Simulation summary

(101) face of alpha-cristobalite SiO2 carrying 4.9 hydroxyls per square nanometre as single silanols, C atom (in C7H9O2Si; bonded to 2 C and Si) of the adsorbed product of the step O-SiPh(OMe)2* + H2O → O-SiPh(OH)(OMe)* + MeOH (earlier: SiPh(OMe)3 binds at O-H and loses OMe as MeOH), surface coverage 0.61 nm⁻²; r2SCAN ΔSCF on r2SCAN+rVV10 geometries (remark: not checked against measurements; the product may have lower forms); core-level C 1s binding-energy shift (relative to C bonded to 2 C and Si in gaseous SiPh(OMe)3): 0.12 eV; initial-state part of the C 1s shift (relative to C bonded to 2 C and Si in gaseous SiPh(OMe)3): 0.61 eV; final-state (screening) part of the C 1s shift (relative to C bonded to 2 C and Si in gaseous SiPh(OMe)3): -0.49 eV
Ru(0001), with a full layer of H in fcc hollows, C atom (in C6H19N2Si, which has no bond to the surface; bonded to 3 H and Si; C-Si 1.87 Å) of reacted SiMe2(NMe2)2 (turned into C6H19N2Si (with H from the slab, with no bond to the surface)), coverage 0.99 per nm²; RPBE ΔSCF on r2SCAN+rVV10 geometries (remark: not checked against measurements; other products may be lower; a charge-transfer final state, so the main line may lie higher); core-level C 1s binding-energy shift (relative to C bonded to 3 H and Si in gaseous SiMe2(NMe2)2, after adding the adsorbate-free surface's work function): 1.41 eV
clean Ir(111) surface, C atom (bonded to 2 F and C, and to Ir of the surface; one of 2 alike) of intact adsorbed hexafluorobutadiene, surface coverage 0.98 nm⁻²; PBEsol ΔSCF on r2SCAN+rVV10 geometries (remark: not checked against measurements); core-level C 1s binding-energy shift (relative to C bonded to 2 F and C in gaseous C4F6, after adding the adsorbate-free surface's work function): -3.00 eV
Mo(110), with half a layer of O in threefold hollows (2×1), C atom (in C4H9S; bonded to 3 H and C) of reacted BuSH (split into C4H9S (on Mo) and H (on Mo)), coverage 0.89 per nm²; r2SCAN ΔSCF on r2SCAN+rVV10 geometries (remark: not checked against measurements; other products may be lower; the hole is probably overscreened in this small cell); core-level C 1s binding-energy shift (relative to C bonded to 3 H and C in gaseous BuSH, after adding the adsorbate-free surface's work function): -0.86 eV; final-state (screening) part of the C 1s shift (relative to C bonded to 3 H and C in gaseous BuSH, after adding the adsorbate-free surface's work function): -1.39 eV
clean Rh(111) surface, C atom (bonded to H and 2 C, and to 2 Rh of the surface) of intact adsorbed Ru(EtCp)2, surface coverage 1.01 nm⁻²; RPBE ΔSCF on r2SCAN+rVV10 geometries (remark: not checked against measurements; partly dissociated, with a bond stretched by over 18%); core-level C 1s binding-energy shift (relative to C bonded to H, 2 C and Ru in gaseous Ru(EtCp)2, 1.43, 1.43 and 2.18 Å from its heavy neighbours, after adding the adsorbate-free surface's work function): -0.37 eV
4H-SiC, complex of a Si-on-C antisite and N in an interstitial position, 4H polytype, charge +1, on the C site with 4 Si at 1.88 to 1.90 Å, atom: C with 5 Si at 1.95 to 2.10 Å, 2.1 Å from the defect; PBEsol ΔSCF on r2SCAN geometries (remark: such values missed their lab check); core-level C 1s binding-energy shift (relative to the same site in the perfect crystal): 1.55 eV; core-level C 1s binding-energy shift (relative to the mean over C's sites in the perfect crystal): 1.52 eV
amorphous InGaZnO4 with 6.9 OH groups/nm², C atom (bonded to 3 H and O) of intact adsorbed MeOH, surface coverage 0.86 nm⁻²; PBEsol ΔSCF on r2SCAN+rVV10 geometries (remark: not checked against measurements; one small patch, and a learned potential made the glass; the surface is metastable, as it has a lower form; at best metastable, as a reacted form is lower); core-level C 1s binding-energy shift (relative to C bonded to 3 H and O in gaseous MeOH): -0.92 eV
dimerized Si(100) (2×1) with a monolayer of Cl, one on each dimer atom, C atom (in C2H6N; bonded to 3 H and N; one of 4 alike) of reacted Sn(NMe2)4 (split into C4H12Cl2N2Sn (with Cl2 from the slab, with no bond to the surface) and 2 × C2H6N (on Si)), surface coverage 0.85 nm⁻²; r2SCAN ΔSCF on r2SCAN+rVV10 geometries (remark: not checked against measurements; other products may be lower); core-level C 1s binding-energy shift (relative to C bonded to 3 H and N in gaseous Sn(NMe2)4): -0.64 eV; initial-state part of the C 1s shift (relative to C bonded to 3 H and N in gaseous Sn(NMe2)4): 0.91 eV; final-state (screening) part of the C 1s shift (relative to C bonded to 3 H and N in gaseous Sn(NMe2)4): -1.55 eV
bare m-HfO2(-111) surface, C atom (in CHO2; bonded to H and 2 O) of reacted HCOOH (split into CHO2 (on Hf) and H (on O)), surface coverage 0.76 nm⁻²; PBEsol ΔSCF on r2SCAN+rVV10 geometries (remark: not checked against measurements; other products may be lower; less sure, as electrons probably drifted into a level that the hole pulls down); core-level C 1s binding-energy shift (relative to C bonded to H and 2 O in gaseous HCOOH): -1.66 eV
hydroxylated α-Al2O3(0001) surface with 15.3 bridging OH groups per nm², C atom (in C2F3O2; bonded to 2 O and C) of the adsorbed product of the step OH* + CF3COOH → O2CCF3* + H2O, surface coverage 0.73 nm⁻²; r2SCAN ΔSCF on r2SCAN+rVV10 geometries (remark: not checked against measurements; the product may have lower forms; less sure, as electrons probably drifted into a level that the hole pulls down); core-level C 1s binding-energy shift (relative to C bonded to 2 O and C in gaseous CF3COOH): -3.00 eV; final-state (screening) part of the C 1s shift (relative to C bonded to 2 O and C in gaseous CF3COOH): -1.60 eV
clean C54-TiSi2(001), C atom (bonded to 3 H and Si; one of 4 alike) of intact adsorbed SiMe3(NHSiMe3), surface coverage 0.64 nm⁻²; PBEsol ΔSCF on r2SCAN+rVV10 geometries (remark: not checked against measurements; the thin slab distorts; the surface is metastable, as it has a lower form; a bond of the surface opens; the hole is probably overscreened in this small cell); core-level C 1s binding-energy shift (relative to C bonded to 3 H and Si in gaseous SiMe3(NHSiMe3), after adding the adsorbate-free surface's work function): -0.79 eV
β-Si3N4(0001) with 6.0 NH2 and 6.0 NH per nm², C atom (bonded to H and 2 C; one of 3 alike) of intact adsorbed MgCp2, coverage 0.67 per nm²; PBEsol ΔSCF on r2SCAN+rVV10 geometries (remark: not checked against measurements; partly dissociated, with a bond stretched by over 18%); core-level C 1s binding-energy shift (relative to C bonded to H, 2 C and Mg in gaseous MgCp2): -2.45 eV